Computed values

AgCuNiSn [F-43m] | DFT-PBE | bulk elastic modulus 116 GPa
Ti3C2F [P-4m2] | DFT-PBEsol | bulk elastic modulus 159 GPa
ordered AlAs0.875P0.125 [No. 156] | GFN1-xTB (tight binding) | bulk elastic modulus 67 GPa
zinc-blende GaP [F-43m] | DFT (LDA) | bulk elastic modulus 90 GPa [lab value: bulk modulus 88.7 GPa (zincblende)]